DFT results

r2SCAN-D4//ωB97X-D3(BJ) run on gas-phase protolysis Rh(cod)Cp + N2H4 → Rh(NH2NH)(cod) + CpH, cod: 1,5-cyclooctadiene (remark: the same calculation in ωB97M-V missed its lab check on activation energies; the saddle lies below the separated products) finished: Δ‡H at 298 K (singlet PES, referenced to separated reactants) = 92.1 kJ/mol
ωB97M(2)//PBE0-D3(BJ) run on gas-phase reaction Al(N(CH3)2)2I → AlH(N(CH3)2)I + CH3NCH2 (remark: the same calculation in ωB97M-V missed its lab check on main-group barriers) finished: Eyring activation enthalpy at 298 K (single step) = 178.3 kJ/mol